| crystal | symmetry | case | method | remark | result |
|---|---|---|---|---|---|
| tetragonal Ga5NP4 | I-4, tetragonal | - | r²SCAN | - | hole mass (harmonic mean over directions) 0.284 m_e |
| Ca4Ir | I41/amd | (001) surface, 4.0 Å film | HSE | - | work function 2.59 eV |
| In4Ga4P7As | Cm | Mg substituting for In (site 3 of 4), 12.5% Mg | HSE | - | calculated widest gap near the Fermi level 1.379 eV; calculated gap between filled and empty levels 0.000 eV |
| orthorhombic Y4Au3Al | Pmm2, orthorhombic | Cd_Au (site 1 of 3), 1 out of 12 | vdW-DF-C09 | - | density of states within about 0.4 eV of the Fermi level 0.880 states/eV per atom |
| Ti2NbB4 | Immm | Ta substituting for Nb, 1 in 5 | SCAN | doubtful: it includes the strain energy of another functional's geometry | substitution energy -0.01 eV |
| monoclinic Ge4Si11C | Pm, monoclinic | Ga_Si (site 9 of 11), 1 out of 22 | TM | - | density of states within about 0.4 eV of the Fermi level 0.139 states/eV per atom |
| Cd6S5Se | P2/m | neutral Cd interstitial, 48-atom cell, from the pure elements | r²SCAN | - | formation energy 1.92 eV |
| tetragonal ErRu2Si2(100) surface | I4/mmm, tetragonal | 6.2 Å thin film | GGA-PBEsol | - | magnetic moment 0.51 μB/atom |